Formula	Space group	Case	Method	Energy relative to the P31c structure [meV/atom]
β-silicon nitride	-	started as P63/m	GFN1-xTB (tight binding)	-37.51
β-Sn3N4	P63/m	-	DFT (PBEsol)	-3.05